{"compound": "trigonal CsKIrF₆", "space_group": "P312, No. 149", "method": "DFT (r2SCAN)", "Vzz at the Ir nucleus [×10²¹ V/m²]": 45.7, "asymmetry parameter η of the Ir EFG tensor": 0.00, "Ir quadrupolar coupling magnitude [MHz]": 901, "position of the highest-frequency peak in the iridium NQR spectrum [MHz]": 450}
{"compound": "BaPtBi", "space_group": "C2/m", "method": "r2SCAN+rVV10", "Vzz at the Pt nucleus [×10²¹ V/m²]": 29.5, "asymmetry parameter η of the Pt EFG tensor": 0.69}
{"compound": "SrIrF6", "space_group": "P-1", "method": "DFT (r2SCAN)", "Vzz at the Ir nucleus [×10²¹ V/m²]": -41.1, "asymmetry parameter η of the Ir EFG tensor": 0.01}
{"compound": "CrTi3Te6", "space_group": "R-3", "method": "r2SCAN with spin–orbit coupling", "orbital magnetic moment of chromium with spins along c [Bohr magnetons]": 0.001, "orbital magnetic moment of tellurium with spins along c [Bohr magnetons]": 0.014, "Te orbital moment for magnetization along the a axis [Bohr magnetons]": 0.017}